Q: What does DFT-PBE give for YScAlN3 (space group I4mm)?
A: The effective mass of electrons is 0.21 m0.

Q: What does DFT-r2SCAN give for β-cobalt (ferromagnetic (111) sheets with alternating magnetization) (remark: doubtful: it includes the strain energy of another functional's geometry)?
A: The E − E(FM start) is 391.3 meV per Co atom.

Q: What does DFT (LDA) give for Zr2CP (space group P4/mmm)?
A: The mean atomic volume is 15.2 Å^3/atom.

Q: What does vdW-DF-cx give for HfGeSi2O8 (space group Imm2)?
A: The effective mass of electrons is 0.39 m0.

Q: What does PET-OMAD-S+D3(BJ) (machine-learned potential) give for AuAgTe4 (space group P2/c) (+1.5% uniaxial strain along [010], other dimensions held) (remark: doubtful: it relaxed to a cell whose proportions differ from the given one's by over 8%)?
A: The strain energy per atom is 1.929 meV atom⁻¹ and the σ (uniaxial, tension positive) is 1.683 GPa.

Q: What does DFT-PBE give for Al₂GaIn₂P₅ (space group Cm) (ε_biax = -3% in the (010) plane, all other strains zero)?
A: The strain energy per atom is 23.99 meV atom⁻¹ and the half-trace of the in-plane stress tensor (compression negative) is -5.870 GPa.

Task: estimate the DFT-PBE result for Ga2AlP3 (space group I-4m2).
Answer: lowest ω_opt(Γ) (< 0 if imaginary) 96.42 1/cm

Q: What does PBE+D3(BJ) give for WTe2 (space group Pmn21) (+2% uniaxial strain along [010], other dimensions held)?
A: The electronic density of states near the Fermi level (within about 0.4 eV) is 0.315 states/eV per atom, the strain energy per atom is 5.142 meV atom⁻¹ and the σ (uniaxial, tension positive) is 3.260 GPa.

Task: estimate the AM05 result for SiC (silicon carbide) (space group P6₃mc) ((0001) plane strained biaxially by +1%).
Answer: theoretical minimum vertical band gap 2.969 eV
In the lab, unstrained SiC (cubic, F-43m) shows a smallest direct gap of 6.0 eV (300 K).

Q: What does DFT-PBEsol give for Pb2SnTiO6 (space group Fm-3m) (-0.75% biaxial strain in the (001) plane)?
A: The mean atomic volume is 12.6 Å^3/atom.

Q: What does DFT-PBEsol give for Ca2MgPbGe2 (space group P-4m2) (P-4m2 order with 100% unlike pairs)?
A: The mean atomic volume is 27.1 Å^3/atom.

Q: What does DFT-r2SCAN give for SnSi₂ (space group P3m1)?
A: The mean atomic volume is 24.7 Å^3/atom.

Q: What does DFT-PBE give for InAgAu₄La₂ (space group R3̄m)?
A: The E_f is -0.65 eV atom⁻¹.

Q: What does revPBE+D3(BJ) give for ordered In₀.₂Ga₀.₈P (space group I4̄m2)?
A: The E_f is -0.35 eV atom⁻¹.

Q: What does r2SCAN+rVV10 give for Al₂ScBiO₆ (space group I4̄2m) (at 8 GPa)?
A: The theoretical minimum vertical band gap is 3.275 eV.

Task: estimate the DFT-PBEsol result for HgMn₂SeTe₂ (space group P3m1) (remark: not the ground state).
Answer: theoretical bandgap energy 0.00 eV

Q: What does optB88-vdW give for K2Ge2Br3I3 (space group Cm)?
A: The theoretical bandgap energy is 0.73 eV.

Q: What does GFN1-xTB (tight binding) give for ordered GaP₀.₂As₀.₈ (space group I4̄m2) (remark: without LO-TO splitting)?
A: The highest Γ-point phonon frequency is 313 1/cm.

Q: What does DFT (LDA) give for Ir₅Ru (space group C2/m) (uniaxial strain ε = -1.2% along [001])?
A: The electronic density of states near the Fermi level (within about 0.2 eV) is 0.826 states/eV per atom, the strain energy per atom is 4.169 meV atom⁻¹ and the σ (uniaxial, tension positive) is -8.116 GPa.

Task: estimate the DFT-PBE result for a sheet of GeBi2Te4.
Answer: theoretical bandgap energy 0.32 eV

Task: estimate the GLLB-SC result for a 2D slab of SnZrS₄ (both in-plane lattice constants changed by +1%).
Answer: orientationally averaged effective hole mass (harmonic average) 0.423 m0

Task: estimate the PET-OMAD-S+D3(BJ) (machine-learned potential) result for SnKAs (space group P6₃mc).
Answer: E_f -0.41 eV atom⁻¹

Task: estimate the PET-MAD-S 1.6 (machine-learned potential) result for Ni₂NH (space group P4̄m2) (at 16 GPa).
Answer: mean atomic volume 7.7 Å^3/atom

Task: estimate the DFT-PBEsol result for Al4O5 (space group Cmcm) (at 2.5 GPa).
Answer: theoretical bandgap energy 1.04 eV